{"formula": "Cu3S4", "sg": "Fd-3m", "xc": "r2SCAN meta-GGA", "heat of formation [eV per atom]": -0.10}
{"formula": "CuAl5S8", "sg": "P-3m1", "case": "no spin", "xc": "r2SCAN+rVV10", "heat of formation [eV per atom]": -1.19}
{"formula": "Be3Rh4Nb", "sg": "P4/mmm", "xc": "r2SCAN meta-GGA", "heat of formation [eV per atom]": -0.65}
{"formula": "Ga7Rb2Te", "sg": "R-3m", "xc": "r2SCAN+rVV10", "heat of formation [eV per atom]": -0.35}
{"formula": "CuY2CsSe4", "sg": "Cmcm", "xc": "r2SCAN+rVV10", "heat of formation [eV per atom]": -1.76}
{"formula": "RuNi2V5", "sg": "Pmm2", "xc": "r2SCAN meta-GGA", "heat of formation [eV per atom]": -0.18}
{"formula": "CdP2", "sg": "Pna21", "xc": "r2SCAN+rVV10", "heat of formation [eV per atom]": -0.18}
{"formula": "Na2CdSiSe4", "sg": "P-421m", "xc": "r2SCAN meta-GGA", "heat of formation [eV per atom]": -0.91}
{"formula": "Na2PbSnS3O12", "sg": "P213", "xc": "r2SCAN meta-GGA", "heat of formation [eV per atom]": -1.67}
{"formula": "Mo13N24", "sg": "C2/m", "xc": "r2SCAN+rVV10", "heat of formation [eV per atom]": -0.52}
{"formula": "HfZn4Lu2O4S5", "sg": "C222", "xc": "r2SCAN meta-GGA", "heat of formation [eV per atom]": -2.22}
{"formula": "Bi2Ga2Rh4K", "sg": "P4/mmm", "xc": "r2SCAN meta-GGA", "heat of formation [eV per atom]": -0.48}